Crystal, Symmetry, experiment, Theory, Result
LaBiV₂O₈ (lanthanum bismuth vanadium oxide), "I-4m2, tetragonal", -, r²SCAN, shear modulus (Hill average) 35.05 GPa; Young's modulus (Hill average) 95.80 GPa; highest zone-centre vibration of the computed cell 889.1 cm⁻¹; energy of mixing from BiVO4 and LaVO4 in the I41/amd structure 5.835 meV/atom; Poisson's ratio (Hill average) 0.366; longitudinal speed of sound in a polycrystal 5.547 km/s
CsCuC₂ (cesium copper carbide), "P4/mmm, tetragonal", -, PBEsol, shear modulus (Hill average) 13.15 GPa; Young's modulus (Hill average) 34.38 GPa; elastic constant C11 24.98 GPa; elastic constant C12 14.80 GPa; elastic constant C13 0.19 GPa
Y₃ZnGa₃Ge₂ (yttrium zinc gallium germanide), "P-62m, hexagonal", -, MACE-MPA-0 (machine-learned potential), shear modulus (Hill average) 27.16 GPa; Young's modulus (Hill average) 72.24 GPa; elastic constant C11 93.47 GPa; elastic constant C12 64.31 GPa; elastic constant C13 45.96 GPa; elastic constant C33 140.4 GPa
Zn₆S₄SeTe, "P3m1, trigonal", -, PET-OMat-S (machine-learned potential), shear modulus (Hill average) 28.62 GPa; Young's modulus (Hill average) 73.97 GPa; elastic constant C11 97.99 GPa; elastic constant C12 41.39 GPa; elastic constant C13 34.84 GPa; elastic constant C33 116.6 GPa
TiAs2O6Br2, P-3, -, rVV10, shear modulus (Hill average) 28.89 GPa; Young's modulus (Hill average) 72.26 GPa; elastic constant C11 95.63 GPa; elastic constant C12 23.02 GPa; elastic constant C13 33.00 GPa; elastic constant C33 67.90 GPa
Y₂Si₃N₆, "C2/m, monoclinic", -, PBEsol, shear modulus (Hill average) 81.07 GPa; Young's modulus (Hill average) 205.0 GPa; highest zone-centre vibration of the computed cell 967.4 cm⁻¹; Poisson's ratio (Hill average) 0.264; longitudinal speed of sound in a polycrystal 7.740 km/s; transverse speed of sound in a polycrystal 4.381 km/s
Hg2At3Br, Cm, -, PET-MAD-S 1.6+D3(BJ) (machine-learned potential), shear modulus (Hill average) 4.46 GPa; Young's modulus (Hill average) 11.28 GPa; highest zone-centre vibration of the computed cell 208.5 cm⁻¹; energy of mixing from HgAt2 and HgBr2 in the Cmc21 structure 13.62 meV/atom; Poisson's ratio (Hill average) 0.265; longitudinal speed of sound in a polycrystal 1.349 km/s
MgY₂GeO₆, "R-3, rhombohedral", -, PBEsol, shear modulus (Hill average) 63.09 GPa; Young's modulus (Hill average) 164.2 GPa; elastic constant C11 280.1 GPa; elastic constant C12 123.3 GPa; elastic constant C13 52.00 GPa
Au₄Sn₃GeAs₄, "P1, triclinic", -, PBEsol, shear modulus (Hill average) 26.79 GPa; Young's modulus (Hill average) 69.91 GPa; highest zone-centre vibration of the computed cell 238.8 cm⁻¹; energy of mixing from AuSnAs and AuGeAs in the C2 structure 7.322 meV/atom; Poisson's ratio (Hill average) 0.305; longitudinal speed of sound in a polycrystal 3.266 km/s
Ta₄Cu₃ intermetallic, "P6/mmm, hexagonal", -, PET-MAD-S 1.6 (machine-learned potential), shear modulus (Hill average) 105.4 GPa; Young's modulus (Hill average) 263.4 GPa; elastic constant C11 343.3 GPa; elastic constant C12 125.6 GPa; elastic constant C13 83.98 GPa; elastic constant C33 312.5 GPa
Ca₂PdO₄ (calcium palladium oxide), "Cmmm, orthorhombic", -, PBEsol, shear modulus (Hill average) 55.25 GPa; Young's modulus (Hill average) 140.8 GPa; Poisson's ratio (Hill average) 0.274; longitudinal speed of sound in a polycrystal 6.486 km/s; transverse speed of sound in a polycrystal 3.617 km/s
LiAgIn2Se4, I-4, -, MACE-MPA-0+D3(BJ) (machine-learned potential), shear modulus (Hill average) 12.55 GPa; Young's modulus (Hill average) 34.21 GPa; elastic constant C11 51.26 GPa; elastic constant C12 35.87 GPa; elastic constant C13 38.11 GPa; elastic constant C33 49.25 GPa
ZrO₂ (zirconium oxide), "P4₂/nmc, tetragonal", "Young's modulus 200 GPa (TZP ceramic); ZrO2 (monoclinic, P21/c): shear modulus 97 GPa (polycrystal, extrapolated to zero porosity)", PBEsol, shear modulus (Hill average) 76.92 GPa; Young's modulus (Hill average) 203.4 GPa; elastic constant C11 372.5 GPa; elastic constant C12 223.3 GPa; elastic constant C13 65.50 GPa; elastic constant C33 312.1 GPa
Ga₂Al₄P₅As, "P3m1, trigonal", -, SevenNet-0 (machine-learned potential), shear modulus (Hill average) 31.24 GPa; Young's modulus (Hill average) 82.67 GPa; elastic constant C11 124.7 GPa; elastic constant C12 58.00 GPa; elastic constant C13 51.58 GPa; elastic constant C33 130.4 GPa
Ti3VC2N2, Cmmm, -, MACE-MPA-0 (machine-learned potential), shear modulus (Hill average) 197.8 GPa; Young's modulus (Hill average) 484.6 GPa; Poisson's ratio (Hill average) 0.225; longitudinal speed of sound in a polycrystal 10.17 km/s; transverse speed of sound in a polycrystal 6.058 km/s; elastic Debye temperature 942.8 K
MgGa₂PbN₄ (magnesium gallium lead nitride), "Pmm2, orthorhombic", -, PBEsol, shear modulus (Hill average) 67.39 GPa; Young's modulus (Hill average) 174.0 GPa; Poisson's ratio (Hill average) 0.291; longitudinal speed of sound in a polycrystal 5.825 km/s; transverse speed of sound in a polycrystal 3.163 km/s; elastic Debye temperature 445.0 K